First-principles data

The Fe_Ga defect in chalcopyrite AgGaSe2 (x_Fe = 10%) was studied in r2SCAN, where its calculated widest gap near the Fermi level equals 0.614 eV and its calculated gap between filled and empty levels equals 0.614 eV. Experimentally, undoped AgGaSe2 (I-42d) has a band gap of 1.83 eV (direct).

Within B1WC, a neutral S-on-Se antisite (site 3 of 3) in HgZnSSe (Cm) (48-atom cell) is found to have a calculated widest gap near the Fermi level of 0.689 eV and a calculated gap between filled and empty levels of 0.689 eV.

The Hf_Ti defect in TiSi3C4 (Amm2) (sublattice concentration 1/6) was studied in PBE0-1/3 (remark: doubtful: the cell isn't fully relaxed), where its calculated widest gap near the Fermi level equals 3.577 eV and its calculated gap between filled and empty levels equals 3.577 eV.

The neutral Ga_i defect in ScGa3Al2N6 (R3) (48-atom host supercell) was studied in HSE06, where its calculated widest gap near the Fermi level equals 1.486 eV, its calculated gap between filled and empty levels equals 0.300 eV, its net spin moment of the cell equals 1 μB and its largest spin moment on one atom equals 0.072 μB.

Within HISS, KMnCl3 (P21/m) (remark: not the ground state) is found to have a calculated widest gap near the Fermi level of 5.737 eV, a calculated gap between filled and empty levels of 5.737 eV and a largest spin moment on one atom of 4.528 μB. Experimentally, KMnCl3 (α, Pnma) has an ordered moment of 4.6 μB (for Mn).

A neutral Cu interstitial in CdHg4ZnS6 (Cm) (36-atom cell) was studied in HSE06, where its calculated widest gap near the Fermi level equals 0.906 eV and its calculated gap between filled and empty levels equals 0.000 eV.

ordered Mg0.5Cd0.25Zn0.25S (I-42m) was studied in r2SCAN, where its calculated widest gap near the Fermi level equals 2.909 eV and its calculated gap between filled and empty levels equals 2.909 eV.

Within DD-RSH-CAM, a neutral Cl vacancy (site 2 of 2) in RbYTl2Cl6 (R3) (30-atom cell) is found to have a calculated widest gap near the Fermi level of 4.101 eV, a calculated gap between filled and empty levels of 1.784 eV, a net spin moment of the cell of 1 μB and a largest spin moment on one atom of 0.214 μB.